DFT results

| Formula | Space group | Theory | Remark | Result |
|---|---|---|---|---|
| rhombohedral As4 Cd1 In4 Se1 | R3m | r2SCAN + SOC | The undoped crystal's own electrons and holes change the coefficient by 10 μV/K or more up to 10¹⁸ per cm³ at 300 K, up to 10¹⁹ at 600 K and up to 10²⁰ at 900 K, and the second set's often at heavier doping and lower temperature too. Those values, of which some even have their sign reversed, hang on the gap, and on giving electrons and holes the same relaxation time. r2SCAN usually makes a gap too narrow. HSE06 gives these bands a gap of 0.35 eV | 300 K intrinsic carrier concentration 1.6e+17 cm⁻³; 600 K intrinsic carrier concentration 1.1e+18 cm⁻³; 900 K intrinsic carrier concentration 3.3e+18 cm⁻³ |
| tetragonal Bi1 O1 Se1 | I4/mmm | HSE06 + SOC | - | 600 K intrinsic carrier concentration 3.5e+16 cm⁻³; 900 K intrinsic carrier concentration 1.1e+18 cm⁻³ |
| cubic In1 Na1 | Fd-3m | HSE06 + SOC | - | 300 K intrinsic carrier concentration 4.9e+20 cm⁻³; 600 K intrinsic carrier concentration 5.3e+20 cm⁻³; 900 K intrinsic carrier concentration 5.8e+20 cm⁻³ |
| triclinic S1 Te1 | P1 | r2SCAN + SOC | The undoped crystal's own electrons and holes change the coefficient by 10 μV/K or more up to 10¹⁸ per cm³ at 900 K, and the second set's often at heavier doping and lower temperature too. Those values hang on the gap, and on giving electrons and holes the same relaxation time. r2SCAN usually makes a gap too narrow. HSE06 gives these bands a gap of 1.33 eV | 600 K intrinsic carrier concentration 9.9e+15 cm⁻³; 900 K intrinsic carrier concentration 4.4e+17 cm⁻³ |
| orthorhombic Ag3 S4 Sb1 | Pmn21 | r2SCAN + SOC | The undoped crystal's own electrons and holes change the coefficient by 10 μV/K or more up to 10¹⁸ per cm³ at 600 K and up to 10¹⁹ at 900 K, and the second set's often at heavier doping and lower temperature too. Those values, of which some even have their sign reversed, hang on the gap, and on giving electrons and holes the same relaxation time. r2SCAN usually makes a gap too narrow. HSE06 gives these bands a gap of 1.20 eV | 300 K intrinsic carrier concentration 3.3e+14 cm⁻³; 600 K intrinsic carrier concentration 1.7e+17 cm⁻³; 900 K intrinsic carrier concentration 2.1e+18 cm⁻³ |
| orthorhombic Bi1 Sb1 Te1 | Pnma | HSE06 + SOC | - | 300 K intrinsic carrier concentration 3e+19 cm⁻³; 600 K intrinsic carrier concentration 6.5e+19 cm⁻³; 900 K intrinsic carrier concentration 1.2e+20 cm⁻³ |
| orthorhombic osmium diboride | - | HSE06 + SOC | - | 300 K intrinsic carrier concentration 4.1e+21 cm⁻³; 600 K intrinsic carrier concentration 4.1e+21 cm⁻³; 900 K intrinsic carrier concentration 4.2e+21 cm⁻³ |
| CdZn3Te4 | P-43m | r2SCAN + SOC | - | 900 K intrinsic carrier concentration 4.6e+15 cm⁻³ |